First-principles data

C1 Ge1 Ti3 [Cmcm] | vdW-DF2 (remark: doubtful: it includes the strain energy of another functional's geometry) | heat of formation -0.65 eV/atom
Al1 As2 In4 Sb3 [Cm] | HSE06 | calculated band-gap energy 0.49 eV
Hf1 S4 Sr2 [Pbam] | HSE06 | calculated largest spacing between adjacent energy levels near the Fermi level 2.436 eV | calculated energy of the lowest unoccupied state relative to the highest occupied state 2.436 eV
Al2 Co1 Cu1 [Fm-3m], Li incorporated on the Cu sublattice, 1 in 8 | HSE06 | ΔE_sub 0.01 eV